We ran r2SCAN+rVV10 on monoclinic ZrTeSe in C2/m, No. 12 and found that its intensity reflection coefficient at 450 nm is 24 %, its intensity reflection coefficient at 550 nm is 42 %, its intensity reflection coefficient at 633 nm is 49 % and its intensity reflection coefficient at 650 nm is 49 %.
When monoclinic KAuSe2O8 in C2/m, No. 12 is calculated with r²SCAN, the formation energy from the elements is -0.78 eV per atom.
When BaAu5Ga3 in Cmcm is calculated with r²SCAN, the electric field gradient (EFG) Vzz at barium nuclei is -1.83 ×10²¹ V/m², the electric field gradient asymmetry η at the barium nucleus is 0.23, the absolute value of the nuclear quadrupole coupling constant of barium is 10.4 MHz and the maximum barium nuclear quadrupole resonance (NQR) frequency is 5.27 MHz.
We ran HSE06 on monoclinic RhCoRbCl6 in C2, No. 5 and found that its theoretical smallest direct gap is 3.57 eV.
We ran r²SCAN on Ti2MnIr2AgAl2 in P-4m2 and found that its V/N is 14.2 Å³ per atom.
We ran r²SCAN on Li2CdSnS4 in Pmn21 and found that its electric field gradient (EFG) Vzz at tin nuclei is -0.47 ×10²¹ V/m² and its electric field gradient asymmetry η at the tin nucleus is 0.61.
We ran r2SCAN+U on monoclinic Fe2ZnLaO6 in Pm, No. 6 and found that its ⟨q_Bader⟩(La) is 2.17 e, its ⟨q_Bader⟩(Zn) is 1.34 e, its ⟨q_Bader⟩(Fe) is 1.93 e and its ⟨q_Bader⟩(O) is -1.23 e.
We ran r2SCAN+rVV10 on monoclinic Au2Ba3P4 in C2/m, No. 12 and found that its Drude plasma energy ħΩ_p is 2.55 eV, its √⟨v_F²⟩ is 4.01 ×10⁵ m/s, its product of resistivity and mean free path is 35.1 ×10⁻¹⁶ Ω m², its smallest intraband plasma frequency is 1.28 eV, its highest plasma frequency ωp in any direction is 3.28 eV and its resistivity scaling figure of merit ρλ for the best axis is 25.5 ×10⁻¹⁶ Ω m².
When hexagonal In9Ni2K in P6/mmm, No. 191 is calculated with r²SCAN, the distance between the nearest nickel and indium atoms is 2.52 Å and the distance between the nearest potassium and indium atoms is 3.84 Å.
We ran HSE06 on monoclinic C5H12N2O3 in P2/c, No. 13 and found that its theoretical electronic band gap is 6.96 eV.
When cubic CoMoTaTi in F-43m, No. 216 is calculated with r²SCAN, the unscreened Drude ħω_p is 3.73 eV, the minimum principal-axis bare plasma energy ħω_p,min is 3.68 eV, the lowest bulk plasmon energy is 15.68 eV, the solar-weighted absorptance of an optically thick sample is 38 %, the luminous transmittance T_lum for a 10 nm thin film is 12 % and the avg. Im ε_inter for λ from 800 to 2500 nm is 49.
We ran r²SCAN on orthorhombic GaZn3Sr2 in Fmmm, No. 69 and found that its DOS(EF) is 0.64 per eV per atom.